gaseous AlMe2Br (name: bromodimethylaluminium) was studied in binary-encounter-Bethe (BEB) theory on G0W0 levels//ωB97X-D3(BJ) (remark: not checked against measurements), where its total electron ionization cross section at 12 eV equals 0.605 Å², its total electron ionization cross section at 15 eV equals 2.46 Å², its total electron ionization cross section at 20 eV equals 6.05 Å², its total electron ionization cross section at 30 eV equals 10.6 Å², its total electron ionization cross section at 50 eV equals 13.6 Å² and its total electron ionization cross section at 70 eV equals 13.9 Å². gaseous BCl2(NSi2H6) (name: dichloro(disilylamino)borane) was studied in binary-encounter-Bethe (BEB) theory on G0W0 levels//ωB97X-D3(BJ) (remark: not checked against measurements), where its total electron ionization cross section at 12 eV equals 0.169 Å², its total electron ionization cross section at 15 eV equals 2.31 Å², its total electron ionization cross section at 20 eV equals 7.00 Å², its total electron ionization cross section at 30 eV equals 13.4 Å², its total electron ionization cross section at 50 eV equals 18.1 Å² and its total electron ionization cross section at 70 eV equals 18.7 Å². Within binary-encounter-Bethe (BEB) theory on G0W0 levels//ωB97X-D3(BJ), gaseous WOCl4(NCMe) (name: (acetonitrile)tetrachlorooxotungsten) (remark: not checked against measurements) is found to have a total electron ionization cross section at 12 eV of 0.673 Å², a total electron ionization cross section at 15 eV of 3.79 Å², a total electron ionization cross section at 20 eV of 10.0 Å², a total electron ionization cross section at 30 eV of 18.5 Å², a total electron ionization cross section at 50 eV of 25.3 Å² and a total electron ionization cross section at 70 eV of 26.6 Å².